formula, symmetry, case, method, remark, result
Fe4Co4BeAl3Si4, P-43m, -, DFT (r2SCAN), -, bulk elastic modulus 243 GPa
Na2In2Bi2Sb5As, "Pm, #6", -, Boltzmann equation in r2SCAN, -, "fractional contribution of intermode tunnelling to κph at T = 300 K from the phonon Boltzmann equation in r2SCAN 8.96 %; ratio of κL in the most conductive direction to that in the least conductive at 300 K (Boltzmann transport, r²SCAN) 4.62; lattice contribution to the thermal conductivity along the least conducting axis at 300 K, calculated by solving the BTE with the r²SCAN functional 0.36 W/(m K); mean relative phonon linewidth at 300 K (BTE, r2SCAN) 3.64 %; directionally averaged lattice thermal conductivity κL at 300 K from the r2SCAN phonon BTE 0.94 W/(m K)"
AgAl3Sb2Te2, "P-4m2, #115", -, r2SCAN+rVV10, -, ρ_calc 4.80 g/cc; E_hull (compound itself excluded from the hull) 16 meV per atom; E_coh 3.43 eV atom⁻¹
LiIn2GaF6, "Fm-3m, #225", -, DFT (r2SCAN), -, V/N 13.7 Å3/atom
Ti3MoC4, "Cmmm, #65", -, DFT (r2SCAN), -, net spin moment 0.00 μ_B/atom
Sr3GeN2, "P4/mbm, #127", -, DFT (r2SCAN), -, V/N 21.9 Å3/atom
thortveitite-type In2Ge2O7, C2/m, -, hybrid DFT (HSE06), -, heat of formation -1.69 eV atom⁻¹
CsTa3O8, R-3c, "temperature: 300, mass of: Cs, mass: 300.0", "Boltzmann equation in r2SCAN, with Cs's mass set to 300", -, "coherence fraction κC/(κP + κC) at 300 K from r2SCAN BTE calculations with one element's mass modified 10.97 %; 4-phonon to total scattering rate ratio τ_4ph⁻¹/τ_tot⁻¹ for heat-carrying modes with one element's mass rescaled (phonon BTE, r2SCAN, 300 K) 6.7 %; phonon mean free path at 50% cumulative lattice thermal conductivity at 300 K (BTE, r2SCAN, one element's mass changed) 45.6 nm; BTE-calculated LTC along the a axis at 300 K using r2SCAN with one element assigned a different mass 1.21 W/(m K); phonon thermal conductivity along the b axis at T = 300 K from r²SCAN Boltzmann transport calculations with the mass of one atomic species modified 1.21 W/(m K); c-axis lattice thermal conductivity at 300 K from the Boltzmann transport equation in r2SCAN with the atomic mass of one element altered 2.47 W/(m K)"
KMnTe3, "P-1, #2", -, r2SCAN+rVV10, -, V/N 31.3 Å3/atom
CuVMoO6, "C2, #5", -, PBEsol+U, -, εs 93.1
Nb4MoSiP2, "I4/mcm, #140", spin-orbit: if heavy, isotropic Eliashberg theory in r2SCAN, -, isotropic Eliashberg Tc 1.4 K
GeSiBr, "P-3m1, #164", "temperature: 300, bands: hse06, carriers: electrons, doping: 19", strained cells' stresses (r2SCAN+rVV10), -, longitudinal elastic constant cl (input to AMSET) 65 GPa
InAl3Sb4, P-43m, (110) surface, r2SCAN+rVV10, -, surface energy σ 0.70 J m⁻²
Tl3TeO6, "R3, #146", -, DFT (r2SCAN), -, V/N 16.3 Å3/atom
K5Cu2Cd4W4Te8Cl15, "R3, #146", -, r2SCAN+rVV10, -, ρ_calc 5.18 g/cc; E_hull (compound itself excluded from the hull) 57 meV per atom; E_coh 3.52 eV atom⁻¹
AgIrS2, "R-3m, #166", -, hybrid DFT (HSE06), -, net spin moment 0.00 μ_B/atom
Cu3Sn2Si3P6, "I-43m, #217", (100) face, DFT (r2SCAN), -, surface energy σ 1.01 J m⁻²
SrCaIn4Sb2As2, "P2_1/m, #11", -, HSE06+D3, -, calculated Eg 0.47 eV
Ni3ZnGaGe, "P-6m2, #187", spin-orbit: if heavy, DFT (r2SCAN), -, "intrinsic (phonon-limited) resistivity along the easy transport direction at 300 K 3.92 μΩ-cm; ρ_max/ρ_min over crystal directions 6.42; electrical resistivity due to phonon scattering at 77 K in the Ziman approximation, using r2SCAN with any correction for spin-orbit interaction 1.36 μΩ-cm; phonon-limited TCR at 300 K (r2SCAN, including any SOC correction) 0.365 % per K; Drude relaxation time at 300 K (r2SCAN, with any spin-orbit correction) 17.3 fs; plasma frequency (r2SCAN, with any SOC correction) 5.62 eV"
La3Ag3Sc4Ge6O24, "I4_122, #98", -, DFT (r2SCAN), -, bulk elastic modulus 128 GPa
Na7Sr8Mg9, "R-3m, #166", -, DFT (r2SCAN), -, shear modulus G 10 GPa; tensile modulus 25 GPa
Mn2TiO6, P42/mnm, temperature: 300, Boltzmann equation in r2SCAN+U, without scattering by spins, "directionally averaged κL at 300 K (BTE, r2SCAN+U) 25.29 W/(m K); smallest principal value of the lattice thermal conductivity tensor at 300 K from the Boltzmann transport equation with r²SCAN+U 21.21 W/(m K); r2SCAN+U Boltzmann-transport phonon thermal conductivity anisotropy factor (highest/lowest direction) at T = 300 K 1.58"
Mg3Al4C4S, "P6_3/mmc, #194", -, DFT (r2SCAN), -, heat of formation -0.41 eV atom⁻¹
AcTa2O6, P4/mmm, (001) surface, r2SCAN+rVV10, -, surface energy σ 1.45 J m⁻²